Computed values

MnTiF6·6H2O (space group R-3) by r²SCAN+U+rVV10 -> average partial charge on manganese by Bader partitioning 1.63 e, average partial charge on titanium by Bader partitioning 2.59 e, average partial charge on oxygen by Bader partitioning -1.26 e, average partial charge on hydrogen by Bader partitioning 0.64 e, average partial charge on fluorine by Bader partitioning -0.72 e
Co13Zn3 (space group Amm2) by r²SCAN -> average partial charge on cobalt by Bader partitioning -0.02 e, average partial charge on zinc by Bader partitioning 0.09 e
CsNdZnSe3 (space group Cmcm) by r²SCAN+rVV10 -> average partial charge on cesium by Bader partitioning 0.81 e, average partial charge on neodymium by Bader partitioning 1.89 e, average partial charge on zinc by Bader partitioning 0.72 e, average partial charge on selenium by Bader partitioning -1.14 e
CrFe2Ir (space group I4/mmm) by r²SCAN -> average partial charge on chromium by Bader partitioning 0.79 e, average partial charge on iron by Bader partitioning 0.30 e, average partial charge on iridium by Bader partitioning -1.38 e